Bi2OSe2 (space group P4/nmm, tetragonal) was studied in PBEsol, with HSE06's band energies, where its weighted electron mobility, the mobility times the density-of-states mass to the power 3/2 equals 260 cm²/(V s) and its electron mobility along c, where the crystal is tetragonal, trigonal or hexagonal equals 8 cm²/(V s). NdNaO2 (space group I41/amd, tetragonal) was studied in PBEsol, with HSE06's band energies, where its weighted electron mobility, the mobility times the density-of-states mass to the power 3/2 equals 23 cm²/(V s) and its electron mobility along c, where the crystal is tetragonal, trigonal or hexagonal equals 81 cm²/(V s). BeSiP2 (space group I-42d, tetragonal) was studied in PBEsol, with HSE06's band energies, where its weighted electron mobility, the mobility times the density-of-states mass to the power 3/2 equals 450 cm²/(V s), its weighted hole mobility, the mobility times the density-of-states mass to the power 3/2 equals 360 cm²/(V s), its hole mobility in the basal plane, where the crystal is tetragonal, trigonal or hexagonal equals 320 cm²/(V s), its electron mobility along c, where the crystal is tetragonal, trigonal or hexagonal equals 540 cm²/(V s) and its ambipolar mobility equals 407.3 cm²/(V s). Within PBEsol, with HSE06's band energies, defect chalcopyrite cadmium gallium sulfide (space group I-4, tetragonal) is found to have a weighted electron mobility, the mobility times the density-of-states mass to the power 3/2 of 31 cm²/(V s) and an electron mobility along c of 250 cm²/(V s). Within PBEsol, with HSE06's band energies, Sn3BaO4 (space group P-62c, hexagonal) is found to have a weighted electron mobility, the mobility times the density-of-states mass to the power 3/2 of 21 cm²/(V s) and an electron mobility along c of 32 cm²/(V s). Within PBEsol, with HSE06's band energies, chalcopyrite zinc silicon diarsenide (space group I-42d, tetragonal) is found to have a weighted electron mobility, the mobility times the density-of-states mass to the power 3/2 of 190 cm²/(V s), an electron mobility along c, where the crystal is tetragonal, trigonal or hexagonal of 270 cm²/(V s) and a valley factor of the electrons of 1.9. DyK3Sb2O6 (space group P-3m1, trigonal) was studied in PBEsol, with HSE06's band energies, where its weighted electron mobility, the mobility times the density-of-states mass to the power 3/2 equals 25 cm²/(V s) and its electron mobility along c, where the crystal is tetragonal, trigonal or hexagonal equals 17 cm²/(V s). Zn3MgTe4 (space group I-42m, tetragonal) was studied in PBEsol, with HSE06's band energies, where its weighted electron mobility, the mobility times the density-of-states mass to the power 3/2 equals 44 cm²/(V s) and its electron mobility along c equals 830 cm²/(V s). ZnBeTe2 (space group P-4m2) was studied in PBEsol, with HSE06's band energies, where its weighted electron mobility, the mobility times the density-of-states mass to the power 3/2 equals 55 cm²/(V s) and its electron mobility along c, where the crystal is tetragonal, trigonal or hexagonal equals 360 cm²/(V s). SnBeAg2S4 (space group I-42m, tetragonal) was studied in PBEsol, with HSE06's band energies, where its weighted electron mobility, the mobility times the density-of-states mass to the power 3/2 equals 51 cm²/(V s) and its electron mobility along c, where the crystal is tetragonal, trigonal or hexagonal equals 360 cm²/(V s). BeCd3S4 (space group I-42m, tetragonal) was studied in PBEsol, with HSE06's band energies, where its weighted electron mobility, the mobility times the density-of-states mass to the power 3/2 equals 31 cm²/(V s) and its electron mobility along c, where the crystal is tetragonal, trigonal or hexagonal equals 300 cm²/(V s). chalcopyrite NaPN2 (space group I-42d) was studied in PBEsol, with HSE06's band energies, where its weighted electron mobility, the mobility times the density-of-states mass to the power 3/2 equals 38 cm²/(V s) and its electron mobility along c, where the crystal is tetragonal, trigonal or hexagonal equals 46 cm²/(V s). cadmium silicon diphosphide (CdSiP2) (space group I-42d, tetragonal) was studied in PBEsol, with HSE06's band energies, where its weighted electron mobility, the mobility times the density-of-states mass to the power 3/2 equals 110 cm²/(V s) and its electron mobility along c, where the crystal is tetragonal, trigonal or hexagonal equals 360 cm²/(V s). Within PBEsol, with HSE06's band energies, AlZn2AgO4 (space group I-42m, tetragonal) is found to have a weighted electron mobility, the mobility times the density-of-states mass to the power 3/2 of 27 cm²/(V s) and an electron mobility along c, where the crystal is tetragonal, trigonal or hexagonal of 150 cm²/(V s). Within PBEsol, with HSE06's band energies, HfSrN2 (space group P4/nmm, tetragonal) is found to have a weighted electron mobility, the mobility times the density-of-states mass to the power 3/2 of 77 cm²/(V s) and an electron mobility along c, where the crystal is tetragonal, trigonal or hexagonal of 0.0 cm²/(V s). Within PBEsol, with HSE06's band energies, ErZnAsO (space group P4/nmm) is found to have a weighted electron mobility, the mobility times the density-of-states mass to the power 3/2 of 30 cm²/(V s) and an electron mobility along c of 64 cm²/(V s). Bi2CaO6 (space group P-31m, trigonal) was studied in PBEsol, with HSE06's band energies, where its weighted electron mobility, the mobility times the density-of-states mass to the power 3/2 equals 28 cm²/(V s) and its electron mobility along c equals 87 cm²/(V s). Within PBEsol, with HSE06's band energies, ZrBaN2 (space group P4/nmm, tetragonal) is found to have a weighted electron mobility, the mobility times the density-of-states mass to the power 3/2 of 87 cm²/(V s), a weighted hole mobility, the mobility times the density-of-states mass to the power 3/2 of 33 cm²/(V s), a hole mobility in the basal plane, where the crystal is tetragonal, trigonal or hexagonal of 52 cm²/(V s), an electron mobility along c, where the crystal is tetragonal, trigonal or hexagonal of 0.0 cm²/(V s) and an ambipolar mobility of 54 cm²/(V s). chalcopyrite silver aluminium diselenide was studied in PBEsol, with HSE06's band energies, where its weighted electron mobility, the mobility times the density-of-states mass to the power 3/2 equals 42 cm²/(V s) and its electron mobility along c equals 650 cm²/(V s). alpha-LiAlO2 (space group R-3m) was studied in PBEsol, with HSE06's band energies, where its weighted electron mobility, the mobility times the density-of-states mass to the power 3/2 equals 56 cm²/(V s) and its electron mobility along c, where the crystal is tetragonal, trigonal or hexagonal equals 120 cm²/(V s). Within PBEsol, with HSE06's band energies, barium zinc oxide (BaZnO2) (space group P3121, trigonal) is found to have a weighted electron mobility, the mobility times the density-of-states mass to the power 3/2 of 16 cm²/(V s), a weighted hole mobility, the mobility times the density-of-states mass to the power 3/2 of 19 cm²/(V s), a hole mobility in the basal plane, where the crystal is tetragonal, trigonal or hexagonal of 2 cm²/(V s), an electron mobility along c, where the crystal is tetragonal, trigonal or hexagonal of 72 cm²/(V s) and an ambipolar mobility of 3.5 cm²/(V s). AlGaCu2O4 (space group P-3m1, trigonal) was studied in PBEsol, with HSE06's band energies, where its weighted electron mobility, the mobility times the density-of-states mass to the power 3/2 equals 87 cm²/(V s) and its electron mobility along c equals 260 cm²/(V s). 2H-SnS2 (space group P-3m1) was studied in PBEsol, with HSE06's band energies, where its weighted electron mobility, the mobility times the density-of-states mass to the power 3/2 equals 120 cm²/(V s) and its electron mobility along c, where the crystal is tetragonal, trigonal or hexagonal equals 31 cm²/(V s). Within PBEsol, with HSE06's band energies, AlHg2AgS4 (space group I-42m, tetragonal) is found to have a weighted electron mobility, the mobility times the density-of-states mass to the power 3/2 of 23 cm²/(V s) and an electron mobility along c, where the crystal is tetragonal, trigonal or hexagonal of 360 cm²/(V s).